First-principles data

At the r2SCAN+rVV10 level, the reaction Ru(dmbd)(CO)3 → Ru(dmbd)(CO)2* + CO* (Ru(dmbd)(CO)3 = tricarbonyl(2,3-dimethylbutadiene)ruthenium) at a full inhibitor layer of trimethoxy(propyl)silane (bound by Si(nPr)(OMe)3 → SiC6H15O3* + ½ H2; 1.9 per nm²), less one molecule per cell, on bare Ru(0001) (1.57 nm² cell) (remark: not checked against measurements) shows an E(adsorbed products) − E(separated reactants) of -4.03 eV.